Calculated properties

Crystal & Space group & Case & Functional & Remark & Result \\
\hline
In7P2As3Sb2 & R3m & -2.25% uniaxial strain along [1-100] & DFT-r2SCAN & - & strain energy 3.093 meV per atom; uniaxial tensile stress (negative in compression) -1.559 GPa \\
CuCd2GaTe4 & I-4 & - & DFT (LDA) & - & elastic tensor component C13 43.20 GPa; elastic tensor component C33 67.51 GPa; elastic tensor component C44 28.22 GPa; Voigt-Reuss-Hill Poisson ratio ν_VRH 0.324; polycrystalline longitudinal elastic wave velocity vl 3.623 km s⁻¹; polycrystalline transverse sound velocity 1.847 km s⁻¹ \\
TiTaNbAl & F-43m & - & PET-OMAD-S (machine-learned potential) & - & E_f -0.14 eV per atom \\
CsZnP & P63/mmc & - & DFT-PBEsol & - & elastic tensor component C13 9.80 GPa; elastic tensor component C33 64.28 GPa; elastic tensor component C44 16.66 GPa; Voigt-Reuss-Hill Poisson ratio ν_VRH 0.223; polycrystalline longitudinal elastic wave velocity vl 3.979 km s⁻¹; polycrystalline transverse sound velocity 2.375 km s⁻¹ \\
Cu4Zn2Al & I4/mmm & - & vdW-DF-cx & - & E_f 0.06 eV per atom \\
SrLa2HfO6 & R3 & - & DFT-PBEsol & - & θD from elastic constants 354.6 K \\
CaMg3Se4 & Cm & -1.2% uniaxial strain along [010] & DFT (LDA) & - & computed energy gap 2.32 eV \\
Ca2RhGaN & P4/mmm & - & DFT-HSE06 & without LO-TO splitting & highest optical phonon frequency at Γ 720 cm^-1 \\
YZrAs2 & C2/m & - & HSE12 & - & mean atomic volume 21.9 Å^3/atom \\
CaPdBi & F-43m & - & DFT-r2SCAN & - & computed energy gap 0.00 eV \\
SrHgCu2As2 & P-3m1 & - & DFT-HSE06 & - & lowest optical phonon frequency at Γ (imaginary shown as negative) 58.24 cm^-1 \\
Cu2AgZn & P4mm & - & DFT-r2SCAN & - & E_f 0.01 eV per atom \\